DFT results

PBEsol run on Cu2BeSiSe4 (I-4) finished: highest zone-centre line's slope with pressure = 10.54 cm⁻¹ per GPa, highest zone-centre line's Grüneisen parameter = 1.71, highest Raman-active line's slope with pressure = 10.54 cm⁻¹ per GPa, least Grüneisen parameter of a zone-centre line above 50 cm⁻¹ = -1.38, bulk modulus under hydrostatic pressure = 79 GPa, highest vibration at Γ, without the longitudinal shift = 485 cm⁻¹
r2SCAN run on La4LuBiV6O24 (C2) finished: highest zone-centre line's slope with pressure = 3.71 cm⁻¹ per GPa, highest zone-centre line's Grüneisen parameter = 0.56, highest Raman-active line's slope with pressure = 3.71 cm⁻¹ per GPa, least Grüneisen parameter of a zone-centre line above 50 cm⁻¹ = 0.04, bulk modulus under hydrostatic pressure = 134 GPa, highest vibration at Γ, without the longitudinal shift = 883 cm⁻¹
r2SCAN run on Ta4CrSi3 (I4/mcm) finished: highest zone-centre line's slope with pressure = 3.25 cm⁻¹ per GPa, highest zone-centre line's Grüneisen parameter = 1.41, highest Raman-active line's slope with pressure = 3.25 cm⁻¹ per GPa, least Grüneisen parameter of a zone-centre line above 50 cm⁻¹ = 0.55, bulk modulus under hydrostatic pressure = 215 GPa, highest vibration at Γ, without the longitudinal shift = 494 cm⁻¹